DFT results

Y$_{6}$PdCu$_{5}$(010) slab (space group Cmmm, no. 65), t$_{film}$ = 14.6 Å by r2SCAN → mean distance to the nearest neighbour 2.860 Å, distance between the film's outermost nuclei 12.41 Å, shortest distance between two atoms 2.805 Å
BaAuZn$_{2}$Si(100) slab (space group I4mm, no. 107), t$_{film}$ = 4.4 Å by r2SCAN → calculated band gap 0.00 eV
In$_{2}$MnZr$_{2}$S$_{6}$ (space group C2/m, no. 12) by r2SCAN+rVV10 (remark: not the ground state; doubtful) → mean electron mass 0.65 electron masses
Cs$_{2}$NiBr$_{5}$(100) slab (space group I4mm, no. 107), t$_{film}$ = 7.5 Å by vdW-DF-C09 → ionization potential 5.59 eV
CoTi$_{2}$Si$_{2}$(100) slab (space group P4/mbm, no. 127), t$_{film}$ = 11.8 Å by LDA → calculated band gap 0.00 eV
pyrite-type RuO$_{2}$, Ir$_{Ru}$, 1 out of 8 by PBEsol → density of states within about 0.4 eV of the Fermi level 0.479 states/eV per atom
1T-TaS$_{2}$ (space group P-3m1, no. 164), Zn$_{Ta}$, dopant: Zn, 25% by r2SCAN → density of states within about 0.4 eV of the Fermi level 0.272 states/eV per atom
YScRhPt (space group P4mm), (110) surface, 11.7 Å film by r2SCAN → surface energy 1.27 J/m²